Calculated properties

BiPbLa6 (#225) / isotropic Eliashberg theory in r2SCAN / superconducting critical temperature T_c from the isotropic Eliashberg equations: 7.5 K
RhYSe3 (#63) / DFT (r2SCAN) / net magnetic moment μ: 0.00 Bohr magnetons per atom
LaNiPO (P4/nmm) / phonons alone in r2SCAN, at 300 K / r2SCAN electron mean free path at 300 K: 3.7 nm
Nb6GeAs (Pm-3) / DFT (r2SCAN) / ρ: 8.64 g/cc / decomposition energy (negative if stable): 61 meV per atom / E_coh: 6.05 eV per atom / total DOS at the Fermi energy: 1.15 per eV per atom